Calculated properties

crystal & space group & system & theory & remark & result \\
\hline
GdRuPdSi₂(100) slab & #119 & 8.2 Å thin film & PBE & doubtful & DOS near EF (about ±0.2 eV) 0.664 states/eV per atom \\
Al₆As₂PSb₃ & #157 & - & HSEsol & doubtful: it includes the strain energy of another functional's geometry & mixing energy relative to Al₂AsSb and Al₂PSb in the P3m1 structure -1.100 meV atom⁻¹ \\
NaLiCl₂ & #123 & - & revPBE+D3(BJ) & doubtful & highest Γ-point phonon frequency of the simulation cell 281.1 1/cm \\
FePtPd₂Ni₂ & #5 & - & PBE & - & DOS near EF (about ±0.2 eV) 0.979 states/eV per atom; spin polarisation near the Fermi level -64.24 %; largest local spin magnetic moment μ_spin 3.078 μ_B \\